First-principles data

formula	space group	system	expt.	functional	remark	result
diamond cubic silicon	-	substitutional Fe, total magnetization (μB): 4 for q = 0, 5 for q = -1	-	hybrid DFT (HSE06)	the spin is unsure	(-/0) thermodynamic transition level above the valence band edge 0.39 eV; (-/0) thermodynamic transition level below the conduction band edge 0.75 eV
HfO2	Pca21	Re on Hf's site	-	hybrid DFT (HSE06)	spin-orbit coupling matters here, and is left out; less sure for a partly filled d or f shell; a charge may not be stable; the host's gap may be too narrow	(2-/-) thermodynamic transition level above the valence band edge 4.92 eV; (2-/-) thermodynamic transition level below the conduction band edge 1.16 eV; (3-/2-) thermodynamic transition level above the valence band edge 4.98 eV; (3-/2-) thermodynamic transition level below the conduction band edge 1.10 eV
Os substitutional at the Mo site of freestanding single-layer 2H-MoS2	-	-	-	r2SCAN+rVV10	such values missed their lab check	(+/2+) thermodynamic transition level above the valence band edge -0.02 eV; (+/2+) thermodynamic transition level below the conduction band edge 1.78 eV; (+2/+1) charge transition level relative to the vacuum level -6.18 eV; (0/+) thermodynamic transition level above the valence band edge 0.83 eV; (0/+) thermodynamic transition level below the conduction band edge 0.94 eV; (+1/0) charge transition level relative to the vacuum level -5.33 eV
sinoite (disilicon dinitride oxide)	-	vacant Si site, total magnetic moment 1 μB for q = -1 and 0 μB for q = -2, metastable configuration at q = -1	-	DFT (r2SCAN)	one charge is never the lowest (negative U); this method missed its lab check	(2-/-) thermodynamic transition level above the valence band edge 1.60 eV; (2-/-) thermodynamic transition level below the conduction band edge 4.03 eV
a vacancy of Mo beside an adatom of H in free-standing monolayer 2H-MoTe2	-	-	-	r2SCAN+rVV10	the same atoms are lower as another defect; such values missed their lab check	(2-/-) thermodynamic transition level above the valence band edge 1.43 eV; (2-/-) thermodynamic transition level below the conduction band edge -0.26 eV; (-1/-2) charge transition level relative to the vacuum level -3.64 eV
diamond-cubic germanium	Fd-3m	substitutional S	Ge (Fd-3m): defect level below the conduction band 280 meV (for S, double donor, neutral state D0 (0/+), substitutional)	G0W0 from r2SCAN + r2SCAN relaxation energies	an unsure finite-size correction; spin-orbit coupling matters here, and is left out; a charge may not be stable; not converged with the cell's size; not checked against measurements	(+/2+) thermodynamic transition level above the valence band edge 0.18 eV
cubic cadmium sulfide	F-43m	interstitial P atom	-	hybrid DFT (HSE06)	a lower state may be missing; this method missed its lab check	(0/+) thermodynamic transition level above the valence band edge 1.42 eV; (0/+) thermodynamic transition level below the conduction band edge 0.69 eV
wurtzite zinc oxide	-	interstitial Cu atom	-	r2SCAN with HSE06 band edges + a hydrogenic model with r2SCAN's band mass	a lower state may be missing; less sure for a partly filled d or f shell; the host's gap may be too narrow	(0/+) thermodynamic transition level above the valence band edge 2.51 eV; (0/+) thermodynamic transition level below the conduction band edge 0.03 eV
Mn interstitial within a freestanding 2H-WS2 monolayer	-	-	-	hybrid DFT (HSE06)	the same atoms are lower as another defect; such values missed their lab check	(0/+) thermodynamic transition level above the valence band edge 1.40 eV; (0/+) thermodynamic transition level below the conduction band edge 0.97 eV; (+1/0) charge transition level relative to the vacuum level -4.72 eV; (-/0) thermodynamic transition level above the valence band edge 1.60 eV; (-/0) thermodynamic transition level below the conduction band edge 0.77 eV; (0/-1) charge transition level relative to the vacuum level -4.52 eV
zinc-blende InSb	F-43m	interstitial Si	-	r2SCAN+rVV10 with HSE06 band edges + a hydrogenic model with r2SCAN's band mass	an unsure finite-size correction; a lower state may be missing; spin-orbit coupling matters here, and is left out; this method missed its lab check	(+/2+) thermodynamic transition level above the valence band edge 0.35 eV; (+/2+) thermodynamic transition level below the conduction band edge 0.01 eV; (0/+) thermodynamic transition level above the valence band edge 0.36 eV; (0/+) thermodynamic transition level below the conduction band edge 0.00 eV
tetragonal zinc orthostannate	P4122	Ag replacing Sn	-	DD-RSH-CAM	less sure for a partly filled d or f shell; the host's gap may be too wide	(0/+) thermodynamic transition level above the valence band edge 1.72 eV; (0/+) thermodynamic transition level below the conduction band edge 3.05 eV; (-/0) thermodynamic transition level above the valence band edge 2.24 eV; (-/0) thermodynamic transition level below the conduction band edge 2.54 eV; (2-/-) thermodynamic transition level above the valence band edge 3.56 eV; (2-/-) thermodynamic transition level below the conduction band edge 1.22 eV
oxygen interstitial defect in amorphous In-Ga-Zn oxide of metal composition In:Ga:Zn = 1:3:2	-	site whose q = 0 optimized structure is a peroxide, cation distances 1.96 Å (Ga) and 2.13 Å (Zn) for one O, 1.94 and 2.19 Å (both Ga) for the other	-	DFT (r2SCAN)	a learned potential made the glass; not checked against measurements, and a related check on crystals missed; one site in one model	(2-/0) thermodynamic transition level above the valence band edge 0.70 eV
4H-SiC	P63mc	interstitial N, net spin 1 μB at charge 0 and 0 μB at charge -1, in a metastable form at charge -1	-	hybrid DFT (HSE06)	-	(-/0) thermodynamic transition level above the valence band edge 2.37 eV; (-/0) thermodynamic transition level below the conduction band edge 0.77 eV
rutile tin dioxide	P42/mnm	Ir replacing Sn	-	r2SCAN with HSE06 band edges	spin-orbit coupling matters here, and is left out; less sure for a partly filled d or f shell; the host's gap may be too narrow	(+/2+) thermodynamic transition level above the valence band edge 0.68 eV; (+/2+) thermodynamic transition level below the conduction band edge 2.18 eV; (0/+) thermodynamic transition level above the valence band edge 1.99 eV; (0/+) thermodynamic transition level below the conduction band edge 0.86 eV
BN	F-43m	Na on B's site	-	DD-RSH-CAM	-	(2-/-) thermodynamic transition level above the valence band edge 2.79 eV; (2-/-) thermodynamic transition level below the conduction band edge 3.75 eV
interstitial O in amorphous Ga-Zn oxide (Ga:Zn = 1:5)	-	at a site where it rests at charge 0 as a peroxide ion, with O bonded to Zn at 1.93 Å, Zn at 1.95 Å, and O bonded to Zn at 1.95 Å, Ga at 1.98 Å	-	hybrid DFT (HSE06)	a learned potential made the glass; not checked against measurements, and a related check on crystals missed; one site in one model	(2-/0) thermodynamic transition level above the valence band edge 1.49 eV
3C-gallium phosphide	-	interstitial P, ground-state configuration in each charge state	-	DFT (r2SCAN)	not checked against measurements	(-/0) thermodynamic transition level above the valence band edge 0.96 eV; pressure dependence of the (0/-1) level above E_V, d(E_T − E_V)/dP 3 meV/GPa; pressure coefficient of the depth of the (0/-1) charge transition level below the conduction band edge -22 meV/GPa
cubic dysprosium oxide	Ia-3	interstitial W atom	-	DD-RSH-CAM	a lower state may be missing; spin-orbit coupling matters here, and is left out; less sure for a partly filled d or f shell; the host's gap may be too wide; this method missed its lab check	(2+/3+) thermodynamic transition level above the valence band edge 4.20 eV; (2+/3+) thermodynamic transition level below the conduction band edge 2.53 eV; (+/2+) thermodynamic transition level above the valence band edge 4.48 eV; (+/2+) thermodynamic transition level below the conduction band edge 2.25 eV; (0/+) thermodynamic transition level above the valence band edge 5.33 eV; (0/+) thermodynamic transition level below the conduction band edge 1.41 eV
interstitial of O within the atomic layer of free-standing single-layer BiOCl	-	-	-	hybrid DFT (HSE06)	the same atoms are lower as another defect; such values missed their lab check	(0/2+) thermodynamic transition level above the valence band edge 0.69 eV; (0/2+) thermodynamic transition level below the conduction band edge 3.08 eV; (+2/0) charge transition level relative to the vacuum level -7.49 eV
HfSiO4	I41/amd	interstitial H	-	DD-RSH-CAM	a lower state may be missing; this method missed its lab check	(-/+) thermodynamic transition level above the valence band edge 5.92 eV; (-/+) thermodynamic transition level below the conduction band edge 2.94 eV
interstitial O in amorphous Ga-Zn oxide (Ga:Zn = 5:1)	-	at a site where it rests at charge 0 as a peroxide ion, with O bonded to Ga at 1.84 Å, and O bonded to Ga at 1.87 Å, Ga at 1.93 Å	-	DFT (r2SCAN)	a learned potential made the glass; not checked against measurements, and a related check on crystals missed; one site in one model	(2-/0) thermodynamic transition level above the valence band edge 0.74 eV
α-gallium oxide	R-3c	interstitial Co atom	-	G0W0 from r2SCAN + r2SCAN relaxation energies	a lower state may be missing; less sure for a partly filled d or f shell; an unsure finite-size correction; the carriers may be the host's own; a charge may not be stable; the host's gap may be too narrow; not converged with the cell's size; not checked against measurements	(3+/4+) thermodynamic transition level above the valence band edge 0.33 eV
β-silicon nitride	-	interstitial Rh atom, total magnetization (μB): 2 for q = +1, 1 for q = 0	-	HISS	this method missed its lab check	(0/+) thermodynamic transition level above the valence band edge 3.83 eV; (0/+) thermodynamic transition level below the conduction band edge 2.79 eV
cubic aluminum antimonide	F-43m	F replacing Sb	-	G0W0 from r2SCAN + r2SCAN+rVV10 relaxation energies	spin-orbit coupling matters here, and is left out; not converged with the cell's size; not checked against measurements	(2-/0) thermodynamic transition level above the valence band edge 1.24 eV
α-quartz silica	-	Tc replacing Si, ground-state configuration in each charge state	-	DD-r2SCAN	the spin is unsure; not checked against measurements	(0/+) thermodynamic transition level above the valence band edge 4.95 eV; pressure dependence of the (+1/0) level above E_V, d(E_T − E_V)/dP 50 meV/GPa; pressure coefficient of the depth of the (+1/0) charge transition level below the conduction band edge 79 meV/GPa
ceria (CeO2)	Fm-3m	interstitial N atom	-	DD-RSH-CAM	a lower state may be missing; r2SCAN misplaces the host's 4f levels; this method missed its lab check	(2+/3+) thermodynamic transition level above the valence band edge 1.68 eV; (2+/3+) thermodynamic transition level below the conduction band edge 3.45 eV; (+/2+) thermodynamic transition level above the valence band edge 2.42 eV; (+/2+) thermodynamic transition level below the conduction band edge 2.72 eV; (-/+) thermodynamic transition level above the valence band edge 2.92 eV; (-/+) thermodynamic transition level below the conduction band edge 2.22 eV
wurtzite beryllium oxide	-	interstitial Co atom	-	G0W0 from r2SCAN + r2SCAN relaxation energies	a lower state may be missing; less sure for a partly filled d or f shell; a charge may not be stable; the host's gap may be too narrow; not converged with the cell's size; not checked against measurements	(2-/-) thermodynamic transition level above the valence band edge 9.92 eV
rock-salt magnesium oxide	-	Pt replacing Mg, ground-state configuration in each charge state	-	DD-r2SCAN	not checked against measurements	(0/+) thermodynamic transition level above the valence band edge 4.23 eV; pressure dependence of the (+1/0) level above E_V, d(E_T − E_V)/dP 16 meV/GPa; pressure coefficient of the depth of the (+1/0) charge transition level below the conduction band edge 49 meV/GPa
monoclinic ZrO2	P21/c	Au on Zr's site	-	G0W0 from r2SCAN + r2SCAN relaxation energies	spin-orbit coupling matters here, and is left out; less sure for a partly filled d or f shell; the host's gap may be too narrow; not converged with the cell's size; not checked against measurements	(-/+) thermodynamic transition level above the valence band edge 1.26 eV
anatase TiO2	I41/amd	Cr on Ti's site	-	G0W0 from r2SCAN + r2SCAN relaxation energies	less sure for a partly filled d or f shell; the host's gap is unsure; not converged with the cell's size; not checked against measurements	(+/2+) thermodynamic transition level above the valence band edge 0.97 eV
zinc-blende aluminum arsenide	-	F replacing As	-	DD-RSH-CAM	-	(0/2+) thermodynamic transition level above the valence band edge 0.91 eV; (0/2+) thermodynamic transition level below the conduction band edge 1.32 eV
monoclinic arsenic triselenide	C2/m	C replacing As, 4i Wyckoff site, 3 Se neighbours, mean distance 2.47 Å	-	DD-RSH-CAM	this method missed its lab check	(-/+) thermodynamic transition level above the valence band edge 0.69 eV; (-/+) thermodynamic transition level below the conduction band edge 0.24 eV